Calculated properties

formula  symmetry  functional  result
monoclinic C11H19NO  P21, #4  r²SCAN+rVV10 shifted to the HSE06 gap  lowest photon energy with direct absorption coefficient α_dir ≥ 1 μm⁻¹ 5.55 eV; calculated absorption onset energy minus bandgap 0.05 eV; lowest photon energy with direct absorption coefficient α_dir ≥ 10 μm⁻¹ 5.85 eV; optical absorption coefficient for vertical transitions at a wavelength of 589 nm 0.00 per μm; photovoltaic efficiency limit of a 0.5 μm film from direct optical transitions 0.0 %
monoclinic PtAu2F6  P21/c, #14  r²SCAN+rVV10 shifted to the HSE06 gap  calculated absorption onset energy minus bandgap 0.52 eV; lowest photon energy with direct absorption coefficient α_dir ≥ 10 μm⁻¹ 2.21 eV; optical absorption coefficient for vertical transitions at a wavelength of 589 nm 0.48 per μm; photovoltaic efficiency limit of a 0.5 μm film from direct optical transitions 15.9 %
tetragonal Li2Mg2RhPdZn2  P-4m2, #115  r²SCAN  NN Li–Zn separation 2.64 Å; NN Rh–Zn separation 2.64 Å; NN Li–Mg separation 2.66 Å; NN Mg–Pd separation 2.68 Å
tetragonal Pd5AgGa  P4/mmm, #123  r²SCAN  real part of the dielectric function at 633 nm -6.9; imaginary relative permittivity (2nk) at 633 nm 17
orthorhombic Ag2GaSnTe4  Fmm2, #42  r²SCAN+rVV10  interband ε_2 at 0.5 eV 0.99; interband ε_2 at 0.75 eV 2.1; interband ε_2 at 1 eV 5.3; interband ε_2 at 1.25 eV 5.9; interband ε_2 at 1.5 eV 4.9; interband ε_2 at 2 eV 3.6
Zr3Ir2Au3  P-62m  r²SCAN  NN Zr–Ir separation 2.74 Å; nearest-neighbour Au–Au distance 2.88 Å
orthorhombic ScPt2In  Cmcm, #63  r²SCAN  In 5p orbital occupancy per atom 2.1; centre of gravity of the occupied In 5p states with respect to the Fermi energy -3.55 eV
monoclinic CrPSeS3  C2/m, #12  r²SCAN+rVV10  electron effective mass parallel to the layers 0.80 m_e; DOS effective mass m_d* of the conduction band 1.5 m_e; N_c at 300 K 4.5e+19 per cm³; energy separation to the next conduction band of the same spin 0.21 eV; effective mass (holes) 2.5 m_e; in-plane hole effective mass m*_h,∥ 1.7 m_e
orthorhombic Pd4Zn  Fdd2, #43  r²SCAN  real part of the dielectric function at 633 nm -6.4; imaginary relative permittivity (2nk) at 633 nm 25
orthorhombic Cu3Ag  Pmmm, #47  r²SCAN  σ_abs/V for a small spherical nanoparticle in water at λ = 400–700 nm 30 μm²/μm³; σ_abs/V for a small spherical nanoparticle in water at λ = 700–1350 nm 0.92 μm²/μm³
hexagonal CaIr2Al9  P6/mmm, #191  r²SCAN  σ_abs/V for a small spherical nanoparticle in water at λ = 400–700 nm 8.6 μm²/μm³; σ_abs/V for a small spherical nanoparticle in water at λ = 700–1350 nm 3.9 μm²/μm³
rhombohedral ZnTi(SO4)3  R3c, #161  r²SCAN  average Bader charge of Zn 1.54 e; average Bader charge of Ti 2.45 e; average Bader charge of S 4.14 e; average Bader charge of O -1.37 e